DFT results

## ordered Ba0.75Sr0.25O [#221]
DFT-PBEsol results
remark: doubtful: the cell and its end members may not have kept one structure
E_mix (ref. SrO and BaO, both Fm-3m): 29.89 meV per atom

## ordered Ba0.5Sr0.5O [#123]
PET-OMAD-S (machine-learned potential) results
remark: doubtful: the cell and its end members may not have kept one structure
E_mix (ref. SrO and BaO, both Fm-3m): 53.00 meV per atom